Relaxed structures from a DFT study of Cl at the coincidence interface of Mo(110) with two sheets of graphene

They can include metastable forms and reference structures, such as a clean host or a free molecule. Learned potentials proposed many of the starting structures, and made any amorphous part.

A periodic cell (C88ClMo95), relaxed in r2SCAN+rVV10 with the first 60 atoms held:
184
Lattice="1.8149 10.2666 0 -9.9819 5.1333 0 1.5356 -0.8638 19.158" pbc="T T T"
C -5.473 10.73 13.515
C -4.086 11.024 13.556
C -4.894 8.398 13.664
C -3.52 8.694 13.7
C -5.863 9.403 13.68
C -3.122 10.023 13.72
C -6.438 11.729 13.681
C -6.036 13.057 13.738
C -4.665 13.352 13.743
C -3.699 12.345 13.768
C -5.284 7.086 13.942
C -6.088 4.4 14.004
C 2.191 6.304 14.019
C -2.564 7.698 13.98
C -7.204 9.109 14.049
C -6.99 14.052 14.034
C -4.173 2.376 14.132
C -4.732 4.732 14.127
C -8.411 5.111 14.133
C -7.046 5.419 14.098
C -4.325 6.07 14.054
C -2.96 6.374 14.087
C -6.639 6.76 14.107
C -1.772 10.313 14.091
C 1.794 4.966 14.169
C 1.209 7.289 14.19
C -7.604 7.77 14.231
C -1.184 7.99 14.183
C 1.611 8.627 14.218
C -0.783 9.33 14.216
C 0.599 0.989 14.321
C -1.795 1.696 14.327
C 0.995 2.318 14.279
C -3.769 3.719 14.279
C -2.386 4.034 14.284
C 0.403 4.657 14.289
C -1.989 5.363 14.285
C -0.193 6.996 14.263
C 0.618 9.624 14.3
C -1.373 11.651 14.26
C -0.797 0.695 14.408
C -1.396 3.029 14.396
C 0.005 3.324 14.389
C -0.593 5.658 14.356
Mo -6.158 7.075 16.447
Mo 1.085 1.962 16.542
Mo -7.962 4.524 16.469
Mo -5.227 4.489 16.457
Mo -2.489 4.467 16.54
Mo -3.43 7.044 16.461
Mo 2.043 7.047 16.482
Mo -0.707 7.073 16.534
Mo -7.042 9.609 16.457
Mo -4.327 9.641 16.536
Mo -1.64 9.649 16.503
Mo 1.114 9.608 16.546
Mo -5.235 12.199 16.531
Mo -2.529 12.222 16.48
Mo -1.604 1.899 16.568
Mo 0.206 4.518 16.552
Mo -3.158 2.801 1.743
Mo -0.419 2.794 1.736
Mo -9.505 5.363 1.738
Mo -6.797 5.376 1.725
Mo -4.07 5.374 1.73
Mo -1.332 5.365 1.732
Mo -7.689 7.934 1.718
Mo -4.975 7.937 1.725
Mo -2.234 7.925 1.74
Mo 0.482 7.934 1.737
Mo -8.599 10.503 1.736
Mo -5.881 10.501 1.72
Mo -3.156 10.497 1.729
Mo -0.43 10.501 1.738
Mo -6.787 13.07 1.724
Mo -4.072 13.072 1.732
Mo -4.983 4.095 3.938
Mo -2.241 4.093 3.95
Mo -5.89 6.654 3.946
Mo -6.798 9.217 3.944
Mo -4.063 9.22 3.933
Mo -1.34 9.222 3.944
Mo -7.69 11.784 3.948
Mo -4.978 11.793 3.94
Mo -2.246 11.793 3.947
Mo -1.337 1.524 3.963
Mo -7.704 4.091 3.957
Mo 0.472 4.091 3.958
Mo -8.615 6.645 3.964
Mo -3.149 6.65 3.952
Mo -0.418 6.662 3.981
Mo 1.379 9.219 3.969
Mo -4.975 7.939 6.131
Mo -5.879 10.499 6.13
Mo -3.159 10.53 6.138
Mo -4.058 13.078 6.149
Mo 0.461 0.209 6.227
Mo -3.177 2.837 6.158
Mo -0.457 2.805 6.193
Mo -6.805 5.357 6.166
Mo -4.072 5.373 6.151
Mo -1.352 5.36 6.21
Mo 1.368 5.379 6.206
Mo -7.726 7.934 6.17
Mo -2.237 7.945 6.161
Mo 0.481 7.934 6.189
Mo -0.456 10.5 6.157
Mo -6.801 13.045 6.167
Mo -1.43 1.603 8.245
Mo -7.626 4.058 8.316
Mo -4.965 4.082 8.317
Mo -5.884 6.646 8.318
Mo -3.18 6.684 8.305
Mo -6.773 9.213 8.281
Mo -1.389 9.223 8.322
Mo -4.044 9.266 8.274
Mo -4.962 11.834 8.306
Mo -2.228 11.786 8.339
Mo -2.248 4.122 8.383
Mo 0.467 4.077 8.403
Mo -0.448 6.691 8.365
Mo -8.536 6.793 8.392
Mo -7.704 11.693 8.38
Cl 1.772 9.915 8.665
C -5.672 7.915 10.429
C -4.267 8.213 10.442
C -4.865 10.547 10.417
C -5.072 5.581 10.512
C -1.89 7.522 10.548
C -6.666 8.922 10.544
C -3.865 9.542 10.508
C -6.264 10.254 10.486
C -4.465 11.884 10.531
C -5.474 4.243 10.605
C -3.673 5.877 10.575
C -6.072 6.581 10.582
C -3.276 7.206 10.553
C -2.47 9.857 10.59
C -3.063 12.178 10.644
C -5.46 12.887 10.639
C -4.48 3.251 10.703
C -6.878 3.955 10.703
C 0.971 4.476 10.736
C 1.385 5.82 10.68
C -0.928 6.507 10.69
C -8.044 8.597 10.656
C -1.48 8.865 10.691
C -7.234 11.269 10.671
C -2.702 4.867 10.798
C -1.337 5.173 10.831
C -7.452 6.273 10.808
C 0.434 6.852 10.751
C -2.074 11.193 10.773
C -6.838 12.597 10.819
C -3.104 3.545 10.927
C -8.438 7.265 10.899
C -0.379 4.157 10.962
C -7.839 4.94 11.001
C 0.829 8.159 11.069
C -0.141 9.159 11.085
C -2.147 2.548 11.211
C 2.199 8.447 11.16
C -0.724 11.484 11.15
C 0.201 1.842 11.282
C -0.77 2.849 11.267
C 2.608 9.773 11.3
C 0.241 10.476 11.325
C -0.188 0.511 11.427
Mo -6.168 3.219 18.645
Mo -7.054 5.782 18.64
Mo -4.336 5.792 18.633
Mo -5.229 8.356 18.641
Mo -6.146 10.932 18.65
Mo 0.208 0.65 18.706
Mo -3.452 3.215 18.676
Mo -0.703 3.22 18.719
Mo 2.044 3.226 18.667
Mo -1.615 5.788 18.694
Mo 1.132 5.795 18.673
Mo -2.516 8.34 18.668
Mo 0.202 8.347 18.679
Mo 2.92 8.358 18.671
Mo -3.44 10.906 18.658
Mo -0.727 10.908 18.685

A periodic cell (C88ClMo95), relaxed in r2SCAN+rVV10 with the first 60 atoms held:
184
Lattice="1.8149 10.2666 0 -9.9819 5.1333 0 1.5356 -0.8638 19.158" pbc="T T T"
C -5.473 10.73 13.515
C -4.086 11.024 13.556
C -4.894 8.398 13.664
C -3.52 8.694 13.7
C -5.863 9.403 13.68
C -3.122 10.023 13.72
C -6.438 11.729 13.681
C -6.036 13.057 13.738
C -4.665 13.352 13.743
C -3.699 12.345 13.768
C -5.284 7.086 13.942
C -6.088 4.4 14.004
C 2.191 6.304 14.019
C -2.564 7.698 13.98
C -7.204 9.109 14.049
C -6.99 14.052 14.034
C -4.173 2.376 14.132
C -4.732 4.732 14.127
C -8.411 5.111 14.133
C -7.046 5.419 14.098
C -4.325 6.07 14.054
C -2.96 6.374 14.087
C -6.639 6.76 14.107
C -1.772 10.313 14.091
C 1.794 4.966 14.169
C 1.209 7.289 14.19
C -7.604 7.77 14.231
C -1.184 7.99 14.183
C 1.611 8.627 14.218
C -0.783 9.33 14.216
C 0.599 0.989 14.321
C -1.795 1.696 14.327
C 0.995 2.318 14.279
C -3.769 3.719 14.279
C -2.386 4.034 14.284
C 0.403 4.657 14.289
C -1.989 5.363 14.285
C -0.193 6.996 14.263
C 0.618 9.624 14.3
C -1.373 11.651 14.26
C -0.797 0.695 14.408
C -1.396 3.029 14.396
C 0.005 3.324 14.389
C -0.593 5.658 14.356
Mo -6.158 7.075 16.447
Mo 1.085 1.962 16.542
Mo -7.962 4.524 16.469
Mo -5.227 4.489 16.457
Mo -2.489 4.467 16.54
Mo -3.43 7.044 16.461
Mo 2.043 7.047 16.482
Mo -0.707 7.073 16.534
Mo -7.042 9.609 16.457
Mo -4.327 9.641 16.536
Mo -1.64 9.649 16.503
Mo 1.114 9.608 16.546
Mo -5.235 12.199 16.531
Mo -2.529 12.222 16.48
Mo -1.604 1.899 16.568
Mo 0.206 4.518 16.552
Mo -3.15 2.801 1.742
Mo -0.416 2.794 1.733
Mo -9.498 5.364 1.738
Mo -6.79 5.373 1.72
Mo -4.064 5.373 1.729
Mo -1.328 5.365 1.738
Mo -7.687 7.932 1.72
Mo -4.975 7.942 1.727
Mo -2.235 7.928 1.739
Mo 0.483 7.931 1.731
Mo -8.584 10.498 1.735
Mo -5.875 10.503 1.716
Mo -3.149 10.496 1.732
Mo -0.425 10.498 1.743
Mo -6.783 13.07 1.728
Mo -4.065 13.071 1.729
Mo -4.975 4.09 3.943
Mo 0.47 4.089 3.949
Mo -3.151 6.648 3.945
Mo -5.878 6.654 3.936
Mo -4.059 9.216 3.943
Mo -4.974 11.782 3.935
Mo -2.242 11.786 3.943
Mo -1.337 1.514 3.963
Mo -7.694 4.082 3.955
Mo -2.24 4.082 3.953
Mo -8.602 6.648 3.966
Mo -0.423 6.651 3.956
Mo -6.799 9.208 3.963
Mo -1.328 9.211 3.958
Mo 1.389 9.225 3.963
Mo -7.693 11.789 3.955
Mo -4.973 7.932 6.135
Mo -5.882 10.51 6.126
Mo -3.138 10.516 6.138
Mo -4.043 13.074 6.146
Mo 0.507 0.243 6.229
Mo -3.161 2.829 6.164
Mo -0.442 2.829 6.175
Mo -6.765 5.39 6.153
Mo -4.062 5.371 6.151
Mo -1.368 5.376 6.195
Mo 1.366 5.356 6.193
Mo -7.711 7.931 6.169
Mo -2.244 7.929 6.177
Mo 0.483 7.923 6.214
Mo -0.414 10.509 6.181
Mo -6.791 13.08 6.16
Mo -1.451 1.562 8.259
Mo -7.625 4.049 8.29
Mo -4.95 4.098 8.336
Mo -5.881 6.634 8.31
Mo -3.202 6.696 8.346
Mo -6.763 9.162 8.288
Mo -1.375 9.219 8.349
Mo -4.09 9.273 8.273
Mo -7.653 11.731 8.328
Mo -4.973 11.826 8.279
Mo -2.237 11.777 8.326
Mo -2.253 4.064 8.351
Mo 0.41 4.123 8.392
Mo -0.437 6.573 8.383
Mo 1.268 9.03 8.427
Cl 0.827 0.862 8.665
C -4.99 10.638 10.403
C -5.805 7.997 10.461
C -4.396 8.302 10.46
C -3.994 9.633 10.495
C -2.598 9.954 10.492
C -6.391 10.337 10.454
C -4.585 11.977 10.505
C -5.194 5.675 10.614
C -3.405 7.297 10.606
C -2.023 7.604 10.571
C -6.794 9.004 10.587
C -1.616 8.954 10.61
C -7.362 11.357 10.612
C -3.184 12.279 10.59
C -5.578 12.99 10.554
C -4.6 3.352 10.729
C -7.007 4.064 10.672
C -5.594 4.34 10.652
C 1.25 5.893 10.66
C -3.798 5.97 10.684
C -6.206 6.667 10.667
C 0.296 6.923 10.701
C -2.187 11.294 10.682
C -6.96 12.689 10.668
C -1.064 6.589 10.765
C 0.712 8.269 10.797
C -0.251 9.286 10.815
C 0.848 4.554 10.858
C 2.074 8.578 10.906
C -8.152 8.682 10.868
C -3.232 3.646 11.032
C -2.83 4.97 10.977
C -7.943 5.044 11.117
C -1.466 5.276 11.053
C -7.543 6.373 11.091
C -0.842 11.586 11.095
C -0.501 4.269 11.164
C -8.514 7.378 11.221
C 2.485 9.876 11.248
C 0.133 10.59 11.177
C -2.272 2.646 11.278
C -0.309 0.608 11.406
C 0.095 1.946 11.444
C -0.893 2.947 11.4
Mo -6.168 3.218 18.644
Mo -7.052 5.78 18.639
Mo -4.335 5.79 18.633
Mo -5.228 8.354 18.639
Mo -6.145 10.931 18.646
Mo 0.21 0.647 18.706
Mo -3.451 3.211 18.677
Mo -0.703 3.216 18.717
Mo 2.044 3.226 18.67
Mo -1.614 5.785 18.697
Mo 1.132 5.792 18.676
Mo -2.514 8.337 18.666
Mo 0.203 8.346 18.677
Mo 2.92 8.355 18.671
Mo -3.438 10.904 18.661
Mo -0.726 10.903 18.684

A periodic cell (C88ClMo95), relaxed in r2SCAN+rVV10 with the first 60 atoms held:
184
Lattice="1.8149 10.2666 0 -9.9819 5.1333 0 1.5356 -0.8638 19.158" pbc="T T T"
C -5.473 10.73 13.515
C -4.086 11.024 13.556
C -4.894 8.398 13.664
C -3.52 8.694 13.7
C -5.863 9.403 13.68
C -3.122 10.023 13.72
C -6.438 11.729 13.681
C -6.036 13.057 13.738
C -4.665 13.352 13.743
C -3.699 12.345 13.768
C -5.284 7.086 13.942
C -6.088 4.4 14.004
C 2.191 6.304 14.019
C -2.564 7.698 13.98
C -7.204 9.109 14.049
C -6.99 14.052 14.034
C -4.173 2.376 14.132
C -4.732 4.732 14.127
C -8.411 5.111 14.133
C -7.046 5.419 14.098
C -4.325 6.07 14.054
C -2.96 6.374 14.087
C -6.639 6.76 14.107
C -1.772 10.313 14.091
C 1.794 4.966 14.169
C 1.209 7.289 14.19
C -7.604 7.77 14.231
C -1.184 7.99 14.183
C 1.611 8.627 14.218
C -0.783 9.33 14.216
C 0.599 0.989 14.321
C -1.795 1.696 14.327
C 0.995 2.318 14.279
C -3.769 3.719 14.279
C -2.386 4.034 14.284
C 0.403 4.657 14.289
C -1.989 5.363 14.285
C -0.193 6.996 14.263
C 0.618 9.624 14.3
C -1.373 11.651 14.26
C -0.797 0.695 14.408
C -1.396 3.029 14.396
C 0.005 3.324 14.389
C -0.593 5.658 14.356
Mo -6.158 7.075 16.447
Mo 1.085 1.962 16.542
Mo -7.962 4.524 16.469
Mo -5.227 4.489 16.457
Mo -2.489 4.467 16.54
Mo -3.43 7.044 16.461
Mo 2.043 7.047 16.482
Mo -0.707 7.073 16.534
Mo -7.042 9.609 16.457
Mo -4.327 9.641 16.536
Mo -1.64 9.649 16.503
Mo 1.114 9.608 16.546
Mo -5.235 12.199 16.531
Mo -2.529 12.222 16.48
Mo -1.604 1.899 16.568
Mo 0.206 4.518 16.552
Mo -3.155 2.791 1.737
Mo -0.422 2.789 1.736
Mo -9.496 5.355 1.72
Mo -6.786 5.364 1.722
Mo -4.059 5.361 1.738
Mo -1.324 5.356 1.749
Mo -7.685 7.927 1.721
Mo -4.969 7.928 1.726
Mo -2.235 7.917 1.74
Mo 0.481 7.926 1.733
Mo -8.593 10.495 1.723
Mo -5.876 10.494 1.718
Mo -3.153 10.487 1.735
Mo -0.422 10.49 1.746
Mo -6.786 13.064 1.725
Mo -4.064 13.063 1.733
Mo -8.605 6.63 3.949
Mo -5.876 6.639 3.936
Mo -6.793 9.206 3.94
Mo -4.059 9.199 3.941
Mo -1.339 9.204 3.949
Mo -7.692 11.773 3.941
Mo -4.978 11.778 3.933
Mo -2.239 11.773 3.945
Mo -1.335 1.5 3.956
Mo -7.7 4.079 3.953
Mo -4.969 4.075 3.951
Mo -2.235 4.08 3.969
Mo 0.478 4.065 3.959
Mo -3.152 6.631 3.957
Mo -0.43 6.635 3.976
Mo 1.373 9.194 3.971
Mo -7.682 7.897 6.149
Mo -4.993 7.923 6.144
Mo -5.877 10.482 6.128
Mo -3.168 10.501 6.131
Mo -4.06 13.067 6.146
Mo 0.467 0.23 6.196
Mo -3.132 2.784 6.17
Mo -0.423 2.786 6.181
Mo -6.786 5.364 6.166
Mo -4.06 5.37 6.178
Mo -1.346 5.374 6.229
Mo 1.397 5.36 6.158
Mo -2.253 7.944 6.173
Mo 0.475 7.917 6.198
Mo -0.419 10.471 6.191
Mo -6.801 13.058 6.154
Mo 0.539 4 8.231
Mo -7.687 4.135 8.309
Mo -4.96 4.065 8.321
Mo -5.885 6.669 8.331
Mo -3.226 6.675 8.3
Mo -6.8 9.229 8.337
Mo -4.088 9.217 8.33
Mo -1.422 9.181 8.33
Mo -2.25 11.706 8.277
Mo -7.645 11.75 8.331
Mo -5.02 11.839 8.283
Mo -1.391 1.427 8.407
Mo -2.339 3.869 8.371
Mo -8.612 6.691 8.358
Mo 1.347 9.12 8.374
Cl -0.931 5.913 8.699
C -5.085 10.765 10.439
C -5.681 13.099 10.442
C -7.081 4.172 10.532
C -5.874 8.145 10.524
C -2.701 10.063 10.472
C -6.492 10.473 10.521
C -2.303 11.42 10.52
C -4.683 12.099 10.49
C -3.289 12.418 10.454
C -2.739 1.481 10.641
C -4.69 3.495 10.627
C -5.684 4.475 10.612
C -8.067 5.175 10.593
C -7.669 6.52 10.637
C -6.266 6.805 10.619
C -4.47 8.432 10.589
C -4.086 9.761 10.551
C -7.069 12.795 10.608
C 0.54 -0.261 10.702
C -5.273 5.814 10.678
C 1.949 8.68 10.74
C -6.877 9.143 10.655
C -1.733 9.054 10.695
C -0.368 9.373 10.66
C 0.038 10.73 10.683
C -7.477 11.476 10.729
C -0.421 0.771 10.825
C 1.349 2.381 10.931
C -2.338 2.803 10.934
C -3.316 3.801 10.905
C -3.898 6.114 10.939
C -3.493 7.434 10.865
C 0.586 8.363 10.875
C -8.244 8.852 10.938
C -2.131 7.746 11.024
C -0.016 2.082 11.081
C 1.167 6.051 11.115
C -0.985 3.086 11.244
C 0.78 4.718 11.22
C -2.936 5.12 11.186
C 0.198 7.06 11.187
C -1.175 6.767 11.324
C -0.591 4.412 11.402
C -1.579 5.427 11.421
Mo -6.165 3.21 18.642
Mo -7.053 5.775 18.638
Mo -4.334 5.786 18.635
Mo -5.228 8.347 18.637
Mo -6.147 10.925 18.649
Mo 0.21 0.645 18.702
Mo -3.452 3.208 18.676
Mo -0.702 3.214 18.718
Mo 2.043 3.222 18.669
Mo -1.613 5.779 18.699
Mo 1.13 5.79 18.673
Mo -2.514 8.334 18.667
Mo 0.201 8.343 18.679
Mo 2.919 8.351 18.671
Mo -3.44 10.899 18.66
Mo -0.724 10.901 18.689

A periodic cell (C88ClMo95), relaxed in r2SCAN+rVV10 with the first 60 atoms held:
184
Lattice="1.8149 10.2666 0 -9.9819 5.1333 0 1.5356 -0.8638 19.158" pbc="T T T"
C -5.473 10.73 13.515
C -4.086 11.024 13.556
C -4.894 8.398 13.664
C -3.52 8.694 13.7
C -5.863 9.403 13.68
C -3.122 10.023 13.72
C -6.438 11.729 13.681
C -6.036 13.057 13.738
C -4.665 13.352 13.743
C -3.699 12.345 13.768
C -5.284 7.086 13.942
C -6.088 4.4 14.004
C 2.191 6.304 14.019
C -2.564 7.698 13.98
C -7.204 9.109 14.049
C -6.99 14.052 14.034
C -4.173 2.376 14.132
C -4.732 4.732 14.127
C -8.411 5.111 14.133
C -7.046 5.419 14.098
C -4.325 6.07 14.054
C -2.96 6.374 14.087
C -6.639 6.76 14.107
C -1.772 10.313 14.091
C 1.794 4.966 14.169
C 1.209 7.289 14.19
C -7.604 7.77 14.231
C -1.184 7.99 14.183
C 1.611 8.627 14.218
C -0.783 9.33 14.216
C 0.599 0.989 14.321
C -1.795 1.696 14.327
C 0.995 2.318 14.279
C -3.769 3.719 14.279
C -2.386 4.034 14.284
C 0.403 4.657 14.289
C -1.989 5.363 14.285
C -0.193 6.996 14.263
C 0.618 9.624 14.3
C -1.373 11.651 14.26
C -0.797 0.695 14.408
C -1.396 3.029 14.396
C 0.005 3.324 14.389
C -0.593 5.658 14.356
Mo -6.158 7.075 16.447
Mo 1.085 1.962 16.542
Mo -7.962 4.524 16.469
Mo -5.227 4.489 16.457
Mo -2.489 4.467 16.54
Mo -3.43 7.044 16.461
Mo 2.043 7.047 16.482
Mo -0.707 7.073 16.534
Mo -7.042 9.609 16.457
Mo -4.327 9.641 16.536
Mo -1.64 9.649 16.503
Mo 1.114 9.608 16.546
Mo -5.235 12.199 16.531
Mo -2.529 12.222 16.48
Mo -1.604 1.899 16.568
Mo 0.206 4.518 16.552
Mo -0.416 2.8 1.738
Mo -9.498 5.364 1.737
Mo -6.78 5.37 1.732
Mo -4.06 5.373 1.735
Mo -1.326 5.367 1.744
Mo -7.681 7.932 1.719
Mo -4.968 7.938 1.73
Mo -2.236 7.933 1.743
Mo 0.489 7.933 1.739
Mo -8.587 10.504 1.733
Mo -5.872 10.504 1.727
Mo -3.15 10.499 1.739
Mo -0.428 10.504 1.746
Mo -6.776 13.068 1.728
Mo -4.062 13.068 1.735
Mo -3.156 2.804 1.752
Mo -5.876 6.656 3.949
Mo -6.789 9.218 3.931
Mo -4.055 9.221 3.948
Mo -1.338 1.526 3.965
Mo -7.679 4.092 3.952
Mo -4.966 4.086 3.969
Mo -2.237 4.088 3.97
Mo 0.479 4.088 3.96
Mo -3.146 6.644 3.957
Mo -8.593 6.656 3.954
Mo -0.424 6.654 3.965
Mo -1.322 9.215 3.962
Mo 1.387 9.225 3.961
Mo -7.687 11.786 3.957
Mo -4.963 11.796 3.96
Mo -2.235 11.801 3.959
Mo -4.963 7.938 6.129
Mo -3.056 10.495 6.121
Mo -6.825 13.143 6.131
Mo 0.479 0.26 6.183
Mo -3.153 2.837 6.21
Mo -0.436 2.8 6.207
Mo -6.777 5.362 6.184
Mo -4.063 5.37 6.175
Mo -1.342 5.372 6.214
Mo 1.361 5.367 6.182
Mo -7.707 7.931 6.161
Mo -2.226 7.915 6.198
Mo 0.477 7.947 6.218
Mo -5.874 10.498 6.166
Mo -0.389 10.514 6.192
Mo -4.058 13.066 6.252
Cl -5.026 11.661 8.071
Mo -4.109 9.299 8.224
Mo -7.57 11.742 8.247
Mo -1.374 1.535 8.303
Mo -7.706 4.162 8.324
Mo -8.571 6.635 8.348
Mo -5.864 6.661 8.313
Mo -3.163 6.718 8.34
Mo -6.836 9.104 8.308
Mo -2.211 4.111 8.351
Mo 0.475 4.133 8.42
Mo -4.899 4.159 8.391
Mo -0.369 6.639 8.412
Mo 1.366 9.178 8.414
Mo -1.335 9.26 8.37
Mo -2.209 11.766 8.382
C -5.853 8.076 10.451
C -4.455 8.382 10.46
C -4.065 9.717 10.514
C -2.67 10.034 10.508
C -5.253 5.744 10.649
C 1.175 5.967 10.558
C -6.25 6.738 10.582
C -3.474 7.367 10.622
C -2.101 7.674 10.607
C -8.235 8.764 10.636
C -1.696 9.02 10.613
C -6.844 9.079 10.552
C -6.427 10.412 10.55
C -5.056 10.717 10.649
C -7.418 11.418 10.554
C -7.01 12.748 10.634
C -7.05 4.104 10.672
C -5.653 4.407 10.706
C -7.645 6.442 10.737
C 0.217 6.986 10.67
C 0.631 8.326 10.722
C -2.265 11.366 10.736
C -4.652 12.036 10.73
C -3.268 12.351 10.716
C -5.631 13.036 10.709
C -4.672 3.418 10.84
C 0.766 4.63 10.756
C -8.038 5.105 10.812
C -3.866 6.043 10.768
C -1.144 6.653 10.77
C 1.992 8.63 10.783
C -0.332 9.353 10.763
C 1.352 2.296 10.867
C 0.578 -0.319 10.998
C -2.732 1.39 11.111
C -3.31 3.717 11.13
C -0.572 4.337 11.123
C -2.907 5.047 11.065
C -1.539 5.347 11.086
C 0.053 10.655 11.124
C -0.386 0.676 11.243
C 0.013 2.009 11.255
C -2.345 2.715 11.324
C -0.961 3.014 11.358
Mo -6.165 3.218 18.646
Mo -7.051 5.78 18.641
Mo -4.332 5.793 18.633
Mo -5.224 8.356 18.641
Mo 0.21 0.651 18.707
Mo -3.449 3.212 18.681
Mo -0.701 3.218 18.718
Mo 2.046 3.229 18.671
Mo -1.611 5.786 18.699
Mo 1.133 5.794 18.674
Mo -2.514 8.342 18.668
Mo 0.204 8.347 18.682
Mo 2.92 8.356 18.672
Mo -6.144 10.933 18.651
Mo -3.436 10.906 18.663
Mo -0.724 10.905 18.687

A periodic cell (C88ClMo96), relaxed in r2SCAN+rVV10 with the first 60 atoms held:
185
Lattice="1.8149 10.2666 0 -9.9819 5.1333 0 1.5356 -0.8638 19.158" pbc="T T T"
C -5.473 10.73 13.515
C -4.086 11.024 13.556
C -4.894 8.398 13.664
C -3.52 8.694 13.7
C -5.863 9.403 13.68
C -3.122 10.023 13.72
C -6.438 11.729 13.681
C -6.036 13.057 13.738
C -4.665 13.352 13.743
C -3.699 12.345 13.768
C -5.284 7.086 13.942
C -6.088 4.4 14.004
C 2.191 6.304 14.019
C -2.564 7.698 13.98
C -7.204 9.109 14.049
C -6.99 14.052 14.034
C -4.173 2.376 14.132
C -4.732 4.732 14.127
C -8.411 5.111 14.133
C -7.046 5.419 14.098
C -4.325 6.07 14.054
C -2.96 6.374 14.087
C -6.639 6.76 14.107
C -1.772 10.313 14.091
C 1.794 4.966 14.169
C 1.209 7.289 14.19
C -7.604 7.77 14.231
C -1.184 7.99 14.183
C 1.611 8.627 14.218
C -0.783 9.33 14.216
C 0.599 0.989 14.321
C -1.795 1.696 14.327
C 0.995 2.318 14.279
C -3.769 3.719 14.279
C -2.386 4.034 14.284
C 0.403 4.657 14.289
C -1.989 5.363 14.285
C -0.193 6.996 14.263
C 0.618 9.624 14.3
C -1.373 11.651 14.26
C -0.797 0.695 14.408
C -1.396 3.029 14.396
C 0.005 3.324 14.389
C -0.593 5.658 14.356
Mo -6.158 7.075 16.447
Mo 1.085 1.962 16.542
Mo -7.962 4.524 16.469
Mo -5.227 4.489 16.457
Mo -2.489 4.467 16.54
Mo -3.43 7.044 16.461
Mo 2.043 7.047 16.482
Mo -0.707 7.073 16.534
Mo -7.042 9.609 16.457
Mo -4.327 9.641 16.536
Mo -1.64 9.649 16.503
Mo 1.114 9.608 16.546
Mo -5.235 12.199 16.531
Mo -2.529 12.222 16.48
Mo -1.604 1.899 16.568
Mo 0.206 4.518 16.552
Mo -3.158 2.8 1.724
Mo -0.421 2.791 1.712
Mo -9.5 5.358 1.705
Mo -6.788 5.369 1.705
Mo -4.07 5.371 1.714
Mo -1.333 5.362 1.719
Mo -7.686 7.927 1.701
Mo -4.968 7.933 1.702
Mo -2.245 7.926 1.714
Mo 0.481 7.929 1.714
Mo -8.593 10.497 1.703
Mo -5.878 10.496 1.702
Mo -3.155 10.495 1.717
Mo -0.434 10.497 1.714
Mo -6.779 13.062 1.698
Mo -4.071 13.068 1.71
Mo -1.342 1.511 3.917
Mo -7.692 4.087 3.925
Mo -4.972 4.087 3.928
Mo -2.255 4.083 3.928
Mo 0.476 4.078 3.914
Mo -8.596 6.642 3.926
Mo -5.882 6.65 3.926
Mo -3.163 6.642 3.93
Mo -0.445 6.647 3.917
Mo -6.778 9.208 3.908
Mo -4.069 9.21 3.918
Mo -1.347 9.197 3.913
Mo 1.39 9.207 3.905
Mo -7.687 11.792 3.907
Mo -4.972 11.789 3.916
Mo -2.259 11.786 3.916
Mo 1.405 5.416 6.05
Mo 0.478 0.222 6.147
Mo -3.155 2.809 6.146
Mo -0.445 2.792 6.111
Mo -6.782 5.363 6.145
Mo -7.697 7.919 6.128
Mo -4.986 7.927 6.136
Mo -0.461 10.429 6.056
Mo -5.879 10.5 6.108
Mo -3.16 10.509 6.116
Mo -6.785 13.089 6.134
Mo -4.059 13.086 6.132
Mo -4.085 5.368 6.16
Mo -1.371 5.37 6.159
Mo -2.28 7.908 6.154
Mo 0.467 7.922 6.173
Mo 0.639 4.344 8.136
Mo -1.533 1.216 8.163
Mo -8.611 6.635 8.23
Mo -7.699 4.142 8.325
Mo -4.951 4.089 8.326
Mo -2.262 4.07 8.254
Mo -5.928 6.674 8.33
Mo -6.77 9.219 8.335
Mo -1.413 9.198 8.311
Mo -4.1 9.262 8.273
Mo -7.649 11.763 8.301
Mo -2.277 11.767 8.314
Mo -4.965 11.854 8.266
Mo -3.177 6.645 8.378
Mo -0.499 6.65 8.377
Mo 1.347 9.1 8.398
Cl -0.451 2.791 9.347
C -5.016 10.702 10.393
C -5.828 8.076 10.511
C -4.415 8.371 10.488
C -4.012 9.702 10.492
C -2.614 10.027 10.469
C -6.424 10.399 10.485
C -4.606 12.04 10.485
C -6.997 12.754 10.547
C -5.603 13.051 10.455
C -7.024 4.129 10.588
C -5.611 4.407 10.646
C -5.213 5.747 10.634
C -3.423 7.361 10.628
C -2.039 7.659 10.598
C -1.636 9.019 10.583
C -7.4 11.419 10.628
C -3.204 12.352 10.596
C -3.811 6.032 10.747
C -6.222 6.743 10.672
C 0.676 8.329 10.735
C -6.833 9.074 10.69
C -2.201 11.371 10.68
C -4.616 3.421 10.771
C 0.268 6.977 10.793
C 2.035 8.656 10.774
C -0.274 9.364 10.755
C -7.989 5.123 10.926
C 1.227 5.957 10.885
C -1.088 6.646 10.874
C -7.595 6.455 11.006
C 0.625 -0.307 11.094
C -2.68 1.402 11.141
C -2.858 5.041 11.123
C 0.114 10.669 11.143
C -3.262 3.714 11.175
C -8.154 8.778 11.183
C 0.849 4.654 11.262
C -1.488 5.35 11.264
C -0.332 0.68 11.416
C -8.529 7.448 11.397
C -2.315 2.714 11.481
C -0.523 4.371 11.557
C 0.075 1.999 11.673
C -0.933 3.026 11.742
Mo -6.166 3.217 18.631
Mo -7.051 5.779 18.627
Mo -4.337 5.789 18.624
Mo -5.227 8.352 18.628
Mo -6.147 10.93 18.639
Mo -3.437 10.902 18.649
Mo 0.208 0.649 18.694
Mo -3.452 3.212 18.668
Mo -0.706 3.217 18.707
Mo 2.044 3.225 18.659
Mo -1.614 5.783 18.685
Mo 1.129 5.793 18.663
Mo -2.519 8.338 18.655
Mo 0.201 8.345 18.67
Mo 2.921 8.356 18.659
Mo -0.728 10.903 18.675
